Crystal  Symmetry  System  Method  Result
Rb3V5O14  P31m  -  r2SCANh  net magnetic moment μ 0.00 μB per atom
C6O10N10F2  P21/c, monoclinic  -  r2SCAN+rVV10  G 7 GPa; E 18 GPa
A15 Ta3Sn  -  (211) facet  r2SCAN+rVV10  work function φ 4.10 eV
CaAl4  I4/mmm, tetragonal  (110) facet  r2SCAN+rVV10  surface energy per unit area 0.97 J/m^2
TaVW  P4/nmm, tetragonal  -  r²SCAN  G 50 GPa; E 139 GPa
Zr2Be17  R-3m  (11-23) surface  r2SCAN+rVV10  surface energy per unit area 2.94 J/m^2
Pd6ZnBi  P4/mmm, tetragonal  -  r²SCAN  bulk modulus K 156 GPa
Bi2Sn3Te6  R-3m, rhombohedral  -  r2SCAN+rVV10  net magnetic moment μ 0.00 μB per atom